r2SCAN+rVV10 run on wurtzite Al0.67Sc0.33N(0001) capacitor with short-circuited Pt(111) electrodes, 8 cation planes thick, ordered alloy with zigzag chains of the rarer cation, fcc Pt strained to fit the film, abrupt single-domain model, with 1/3 N removed for each outermost cation at its top interface, polarized away from the top interface, at the interface that the polarization points away from (remark: not checked against measurements) finished: areal density of contacts from the film's N to the electrode's Pt = 7.2 per nm², shortest length of contacts from the film's N to the electrode's Pt = 2.10 Å, mean length of contacts from the film's N to the electrode's Pt = 2.15 Å, areal density of contacts from the film's Al to the electrode's Pt = 21.7 per nm², shortest length of contacts from the film's Al to the electrode's Pt = 2.50 Å, mean length of contacts from the film's Al to the electrode's Pt = 2.75 Å
HSE06-D3//r2SCAN+rVV10 run on SiCl4 on the α-cristobalite SiO2(101) facet with 4.9 F atoms per nm², coverage 0.61 × 10¹⁴ cm⁻², molecular state (remark: not checked against measurements) finished: adsorption energy (negative if bound) = -0.43 eV
a collision-limit estimate on ωB97M(2)//PBE0-D3(BJ) run on gas-phase reaction GaH(NMe2)2 → GaH(NMe2) + NMe2 (remark: not checked against measurements) finished: log10 of an upper bound on the high-pressure rate constant in s⁻¹ (200 °C) = -15.6, log10 of an upper bound on the high-pressure rate constant in s⁻¹ (300 °C) = -9.4, log10 of an upper bound on the high-pressure rate constant in s⁻¹ (400 °C) = -5.1
ωB97M-V//r2SCAN+rVV10 run on clean amorphous HfO2 with adsorbed HfCl4, coverage 0.84 × 10¹⁴ cm⁻², molecular state (remark: not checked against measurements; partly dissociated, with a bond stretched by over 18%; one small patch, and a learned potential made the glass; at best metastable, as a reacted form is lower in r2SCAN+rVV10) finished: adsorption energy (negative if bound) = -3.96 eV
r2SCAN run on the coincidence interface of Rh(111) with N-terminated WC-type TaN(0001), matched at 16:13 surface cells, rotated by 13.9°, TaN strained by 1.5% and 1.5% (remark: an idealized interface) finished: shortest Rh-N distance across the interface = 1.97 Å, shortest Rh-Ta distance across the interface = 2.96 Å
scalar-relativistic r2SCAN run on isolated neutral V–Tc diatomic system, lowest-energy state found, classical scattering from the repulsive branch, as a function of c.m. collision energy (remark: not checked against measurements) finished: momentum-transfer cross section (at 100 eV) = 3.49 Å², momentum-transfer cross section (at 300 eV) = 2.32 Å², momentum-transfer cross section (at 1000 eV) = 1.34 Å², momentum-transfer cross section (at 3000 eV) = 0.688 Å²
PBE0-D3(BJ)//ωB97X-D3(BJ) run on the gas-phase dissociative ionization e⁻ + Ru(CO)4(NH3) → Ru(CO)3(NH3) + CO⁺ + 2 e⁻ (remark: not checked against measurements) finished: thermochemical threshold energy at 0 K = 15.25 eV
RPBE ΔSCF on r2SCAN+rVV10 geometries run on bare TiSi2 (001) substrate (C54 phase), surface Si atom (bonded to 2 Si and 4 Ti, and to O of the adsorbate; level with the adsorbate-free surface's top heavy atom) beside intact adsorbed O2, adsorbed at a surface density of 0.64 × 10¹⁴ per cm² (remark: its lab check passed, but had no case like this; the thin slab distorts; the surface is metastable, as it has a lower form; at best metastable, as a reacted form is lower) finished: core-level Si 2p3/2 binding energy (from the Fermi level, calibrated to one measured line) = 99.84 eV, core-level Si 2p3/2 binding-energy shift (relative to the substrate's own line) = 0.76 eV